PET-OMat-S (machine-learned potential) run on MoFeIrSn (R3m) finished: bulk modulus = 189 GPa
DFT (LDA) run on rhombohedral SiAs (silicon arsenide) (R3m), using the SiP cell parameters finished: bulk modulus = 66 GPa
PET-OMat-S (machine-learned potential) run on tetragonal Hf4TaC5 (hafnium tantalum carbide) (I4/m) finished: bulk modulus = 247 GPa
r2SCAN+D3(BJ) run on orthorhombic CTe2 (carbon ditelluride) (Cmce), 0.5 GPa finished: bulk modulus = 10 GPa
PET-OMAD-S (machine-learned potential) run on trigonal GeSn11 (P31m) finished: bulk modulus = 41 GPa
PET-OMat-S (machine-learned potential) run on hexagonal Ru9Co intermetallic (P-6m2) finished: bulk modulus = 277 GPa
DFT (r2SCAN) run on trigonal Zr3TiSb4 (zirconium titanium antimonide) (P3m1) finished: bulk modulus = 97 GPa
DFT (r2SCAN) run on rhombohedral Y5O (yttrium oxide) (R-3m) finished: bulk modulus = 53 GPa
DFT (PBEsol) run on orthorhombic Sr4Hg3Ga intermetallic (Pmm2) finished: bulk modulus = 29 GPa
PET-MAD-S 1.6 (machine-learned potential) run on trigonal CsLiCdF6 (cesium lithium cadmium fluoride) (P-31c) finished: bulk modulus = 24 GPa
MACE-MPA-0 (machine-learned potential) run on orthorhombic CaYPt2Ga intermetallic (Imm2) finished: bulk modulus = 91 GPa
DFT (r2SCAN) run on orthorhombic W2B3 (tungsten boride) (Cmcm) finished: bulk modulus = 346 GPa
PET-OMat-S (machine-learned potential) run on tetragonal U2Cu4Bi5 intermetallic (I4/mmm) (remark: not the ground state) finished: bulk modulus = 63 GPa
PET-OMat-S (machine-learned potential) run on HfFe4Co (F-43m) finished: bulk modulus = 156 GPa
DFT (r2SCAN) run on HfAl2F8 (C2/m) finished: bulk modulus = 58 GPa
hybrid DFT (HSE06) run on orthorhombic PdNiCuSb (palladium nickel copper antimonide) (Pmmm) finished: bulk modulus = 146 GPa
MACE-MPA-0 (machine-learned potential) run on tetragonal MnCo4Ni4 intermetallic (I4/mmm) finished: bulk modulus = 178 GPa
EAM (force field) run on monoclinic Zr2Ni2Cu intermetallic (C2/c) finished: bulk modulus = 133 GPa
DFT (PBEsol) run on Fe7Mn (Pmmm) finished: bulk modulus = 232 GPa
SevenNet-0 (machine-learned potential) run on Mo4Ru3Co (I4/mmm) finished: bulk modulus = 253 GPa
rVV10 run on CrFe5Zn2 (I4/mmm) (remark: doubtful) finished: bulk modulus = 165 GPa
MACE-MPA-0+D3(BJ) (machine-learned potential) run on rhombohedral Ag2AlGaO4 (silver aluminum gallium oxide) (R-3m) finished: bulk modulus = 155 GPa
DFT (r2SCAN) run on trigonal LaZrNbO6 (lanthanum zirconium niobium oxide) (P-31c), using the LaTiNbO6 cell parameters finished: bulk modulus = 184 GPa
SevenNet-0 (machine-learned potential) run on rhombohedral AsGa2In2Sb3 (R-3m), using the In2Ga2PSb3 cell parameters finished: bulk modulus = 54 GPa